Simulation summary

amorphous phase of In-Ga-Zn-O with 4:1:1 cation stoichiometry, O atom (neighbours Ga at 1.83 Å (which has 4 O), Zn at 1.95 Å (4 O), In at 2.08 Å (6 O); 1.52 Å from the defect) at an O vacancy (charge +2; the missing O was bonded to 2 In and 1 Ga; nearest metals Ga at 2.2 Å, In at 2.3 Å, In at 2.4 Å, Zn at 3.0 Å and In at 3.0 Å)
functional: LAK with a full core hole on r2SCAN geometries
remark: such values missed their lab check; a learned potential made the glass; includes a lasting rearrangement of the glass
shift of the onset of the O K-edge absorption (relative to the same atom without the defect): 0.19 eV
shift of the centroid of the O K-edge absorption (relative to the same atom without the defect): 0.37 eV

amorphous In-Ga-Zn oxide (In:Ga:Zn = 4:2:3), O atom (of those within 4 Å) whose 1s level changes most at an O vacancy (charge +2)
functional: r2SCAN with half a core hole
remark: such values missed their lab check; a learned potential made the glass; some sites aren't minima in HSE06; some sites include a lasting rearrangement of the glass
shift of the onset of the O K-edge absorption (relative to the same atom without the defect, mean over the 5 sites where it's bonded to 2 In, 1 Ga and 1 Zn): 0.07 eV
shift of the onset of the O K-edge absorption (relative to the same atom without the defect, mean over the 3 sites where it's bonded to 3 In): 0.00 eV
shift of the onset of the O K-edge absorption (relative to the same atom without the defect, mean over the 3 sites where it's bonded to 3 In and 1 Zn): -0.46 eV
shift of the centroid of the O K-edge absorption (relative to the same atom without the defect, mean over 24 sites): -0.11 eV
shift of the centroid of the O K-edge absorption (relative to the same atom without the defect, lowest of 24 sites): -0.60 eV
shift of the centroid of the O K-edge absorption (relative to the same atom without the defect, highest of 24 sites): 0.43 eV

amorphous In-Ga oxide (In:Ga = 1:5), O atom (of a hydroxyl; neighbours Ga at 1.85 Å (which has 4 O), In at 2.12 Å (6 O); H at 1.019 Å; 1.02 Å from the defect) at interstitial H (charge +1; as a hydroxyl; nearest metals Ga at 2.4 Å, Ga at 2.5 Å, In at 2.5 Å, Ga at 2.7 Å and Ga at 3.3 Å)
functional: r2SCAN with a full core hole
remark: such values missed their lab check; a learned potential made the glass
shift of the onset of the O K-edge absorption (relative to the same atom without the defect): 1.31 eV
shift of the centroid of the O K-edge absorption (relative to the same atom without the defect): 1.26 eV

amorphous phase of In-Ga-Zn-O with 1:4:1 cation stoichiometry, O atom (neighbours Ga at 1.86 Å (which has 4 O), Ga at 1.87 Å (4 O), Zn at 2.32 Å (5 O), In at 2.42 Å (4 O); 3.23 Å from the defect) at an O vacancy (charge 0; the missing O was bonded to 1 In and 1 Ga; nearest metals Ga at 1.6 Å, In at 1.7 Å, Ga at 2.8 Å, Zn at 3.0 Å and Ga at 3.7 Å)
functional: r2SCAN with half a core hole
remark: such values missed their lab check; a learned potential made the glass
shift of the onset of the O K-edge absorption (relative to the same atom without the defect): -0.30 eV
shift of the centroid of the O K-edge absorption (relative to the same atom without the defect): 0.04 eV

amorphous phase of In-Ga-Zn-O with 3:2:1 cation stoichiometry, O atom (neighbours In at 2.04 Å (which has 6 O), In at 2.07 Å (5 O), In at 2.12 Å (6 O); 2.58 Å from the defect) at an O vacancy (charge 0; the missing O was bonded to 3 In and 1 Ga; nearest metals Ga at 1.6 Å, In at 2.0 Å, In at 2.6 Å, In at 2.6 Å and In at 3.6 Å)
functional: LAK with a full core hole on r2SCAN geometries
remark: such values missed their lab check; a learned potential made the glass
shift of the onset of the O K-edge absorption (relative to the same atom without the defect): -0.22 eV
shift of the centroid of the O K-edge absorption (relative to the same atom without the defect): -0.10 eV

a-InGaZnO4 model prepared by cooling at 270 K/ps, O atom (of a hydroxyl; neighbours Zn at 2.04 Å (which has 5 O), In at 2.22 Å (6 O); H at 0.972 Å; 0.97 Å from the defect) at interstitial H (charge +1; as a hydroxyl; nearest metals Zn at 2.5 Å, Ga at 2.6 Å, In at 2.6 Å, Zn at 2.9 Å and In at 3.1 Å)
functional: r2SCAN with half a core hole
remark: such values missed their lab check; a learned potential made the glass
shift of the onset of the O K-edge absorption (relative to the same atom without the defect): 1.47 eV
shift of the centroid of the O K-edge absorption (relative to the same atom without the defect): 1.29 eV

amorphous Ga-Zn-O with Ga:Zn = 1:1, O atom (neighbours Ga at 1.89 Å (which has 5 O), Ga at 1.91 Å (5 O), Zn at 2.09 Å (4 O), Zn at 2.32 Å (5 O); 3.71 Å from the defect) at an O vacancy (charge +2; the missing O was bonded to 1 Ga and 3 Zn; nearest metals Ga at 2.1 Å, Zn at 2.7 Å, Zn at 2.8 Å, Zn at 2.9 Å and Ga at 3.2 Å)
functional: r2SCAN with a full core hole
remark: such values missed their lab check; a learned potential made the glass; includes a lasting rearrangement of the glass
shift of the onset of the O K-edge absorption (relative to the same atom without the defect): 0.08 eV
shift of the centroid of the O K-edge absorption (relative to the same atom without the defect): -0.14 eV

amorphous In-Zn-O with In:Zn = 1:1, O atom (neighbours Zn at 1.93 Å (which has 4 O), In at 2.03 Å (4 O), Zn at 2.05 Å (5 O), Zn at 2.08 Å (4 O); 2.42 Å from the defect) at an O vacancy (charge +2; the missing O was bonded to 2 In and 2 Zn; nearest metals In at 2.4 Å, In at 2.7 Å, Zn at 2.7 Å, Zn at 2.7 Å and Zn at 2.7 Å)
functional: r2SCAN with half a core hole
remark: such values missed their lab check; a learned potential made the glass
shift of the onset of the O K-edge absorption (relative to the same atom without the defect): -0.17 eV
shift of the centroid of the O K-edge absorption (relative to the same atom without the defect): -0.39 eV

amorphous In-Ga-Zn oxide (In:Ga:Zn = 2:3:1), O atom (neighbours Ga at 1.86 Å (which has 4 O), In at 2.13 Å (5 O), In at 2.14 Å (6 O); 3.25 Å from the defect) at an O vacancy (charge +2; the missing O was bonded to 2 In and 1 Ga; nearest metals In at 2.1 Å, In at 2.4 Å, Ga at 2.8 Å, Ga at 3.1 Å and Zn at 3.3 Å)
functional: r2SCAN with half a core hole
remark: such values missed their lab check; a learned potential made the glass; includes a lasting rearrangement of the glass
shift of the onset of the O K-edge absorption (relative to the same atom without the defect): -0.58 eV
shift of the centroid of the O K-edge absorption (relative to the same atom without the defect): 0.27 eV

amorphous phase of In-Ga-Zn-O with 5:1:6 cation stoichiometry, O atom (neighbours In at 2.16 Å (which has 5 O), In at 2.16 Å (5 O), In at 2.26 Å (5 O), In at 2.27 Å (6 O); 2.71 Å from the defect) at an O vacancy (charge +2; the missing O was bonded to 3 In; nearest metals In at 2.1 Å, In at 2.3 Å, In at 2.4 Å, In at 3.0 Å and In at 3.2 Å)
functional: r2SCAN with half a core hole
remark: such values missed their lab check; a learned potential made the glass
shift of the onset of the O K-edge absorption (relative to the same atom without the defect): -1.14 eV
shift of the centroid of the O K-edge absorption (relative to the same atom without the defect): 0.04 eV